Calculated properties

TASK gives extra O atom at an interstitial site near the amorphous Al2O3/amorphous InGaZnO4 interface (3.0 Å into the amorphous InGaZnO4 from interface 2, bonded to 1 In + 1 O + 1 Zn at charge 0, bonded to 1 Al + 2 In + 1 Zn at charge -2) (remark: one site in one model; the glass itself may hold the carrier; includes a wider rearrangement of the stack; not converged with the cell's size; its depth differs with its charge; the same calculation in HSE06 missed its lab check) a trap energy ET − EV for the 0/-2 transition, with respect to the a-InGaZnO4 valence band of 0.33 eV.
r2SCAN+rVV10 predicts that initially pristine NbN (100), with 7.7 N per nm² replaced by O (0.78 nm² cell) (remark: a rebuilt layer, which a real surface needn't reach) has a number of cleaved back bonds in the supercell of 2.
HISS predicts that C on O's site near the interface of amorphous SiO2 on amorphous InGaZnO4 (model 2) (1.7 Å into the amorphous SiO2 from interface 1) (remark: one site in one model; a metastable level in HSE06; includes a wider rearrangement of the stack; an unsure charge correction; the same calculation in HSE06 missed its lab check) has a trap energy ET − EV for the +4/+3 transition, with respect to the a-InGaZnO4 valence band of 2.33 eV and a trap energy ET − EV for the +3/+2 transition, with respect to the a-InGaZnO4 valence band of 2.74 eV.
DD-PBE0 on HSE06 geometries gives the (Si_{Y} + N_{O}) complex in C-type yttrium(III) oxide (charge -1, spin 1/2, on the Y site with 6 O at a mean 2.28 Å, about C1 symmetry, nucleus: Si with 3 O at 1.69 to 1.73 Å and 1 N at 1.74 Å, part of the defect, 3.77 Å from the atom with the most spin) (remark: this charge is never the stable one; the isotropic part lacks core polarization) an isotropic HFCC of ²⁹Si of -17.7 MHz and an axial spin-dipolar term b of the ²⁹Si A-tensor (A∥ = a_iso + 2b) of -0.83 MHz.
DD-RSH-CAM gives Se_{As} in ordered AlSb0.125As0.875 (F-43m) (an ordered alloy, on the 24g site with 4 Al neighbours at a mean 2.47 Å) (remark: this method missed its lab check) a most positive thermodynamically stable charge state of 1 e and a lowest stable charge state of 0.00 e.
r2SCAN with semicore states predicts that an In atom (bonded to 6 O at 2.12 to 2.34 Å) in amorphous 1:4:1 indium-gallium-zinc oxide (defect-free, quenched sample 3) (remark: such values missed their lab check, which had only other elements; a learned potential made the glass) has a C_Q(¹¹⁵In) of 202 MHz.
DD-r2SCAN gives C on Si's site next to a vacancy of O in α-quartz SiO2 (P3221) (net spin 0 μB at charge 0 and 1 μB at charge -1, in a metastable form at charge -1) (remark: such values missed their lab check) a relaxation energy in charge state 0, from the equilibrium geometry of charge state -1 of 2.24 eV, a Huang–Rhys S of the final charge state 0 after a vertical transition at the geometry of charge state -1 of 80, an effective mode energy in charge state 0, one-dimensional 0/-1 configuration coordinate of 25 meV, an effective mode energy in charge state -1, one-dimensional 0/-1 configuration coordinate of 25 meV and a 0 K emission peak width (FWHM) for capture of a VBM hole by the -1 charge state of 0.66 eV.
DFT-HSE06 predicts that the (H_{i} + Y_{Zr}) complex in ordered Hf0.5Zr0.5O2 (Pc) (net spin 1 μB at charge -1 and 0 μB at charge -2, in a metastable form at charge -1) (remark: one charge is never the lowest (negative U); the host also self-traps holes; such energies were too low in their lab check) has a classical (Franck-Condon) emission energy for radiative hole capture at charge -2 of 0.63 eV and an optical ionization energy (vertical) for hole detrapping from charge -1 of 4.96 eV.